rev-vdW-DF2 gives ordered WS1.5Se0.5 in R3m, no. 160 a bulk modulus of 57 GPa.
SevenNet-l3i5 (machine-learned potential) gives Hf3C in P6322 a bulk modulus of 107 GPa.
PBEsol gives AgAuSn in F-43m, no. 216 a bulk modulus of 90 GPa.
MACE-MPA-0 (machine-learned potential) predicts that YCu2Zn in Pnma, no. 62 has a bulk modulus of 80 GPa.
PBEsol predicts that Nb4InC2P in P-6m2, no. 187 has a bulk modulus of 194 GPa.
SevenNet-l3i5 (machine-learned potential) predicts that TlHfS2F in P21/m has a bulk modulus of 28 GPa.
PET-MAD-S 1.6 (machine-learned potential) predicts that Ca7PbO4Po4 in I-42m, no. 121 has a bulk modulus of 55 GPa.
MACE-MPA-0 (machine-learned potential) gives In4Hf3O12 in P1, no. 1 a bulk modulus of 178 GPa.
MACE-MPA-0 (machine-learned potential) gives CrFeCo4 in P-1, no. 2 a bulk modulus of 190 GPa.
PET-OMat-S+D3(BJ) (machine-learned potential) predicts that BiIn3S6 in P21/m has a bulk modulus of 40 GPa.
HSE06 gives AlGeO3 in P-31m a bulk modulus of 146 GPa.
EAM (force field) predicts that ZrTiMoPd in F-43m, no. 216 has a bulk modulus of 161 GPa.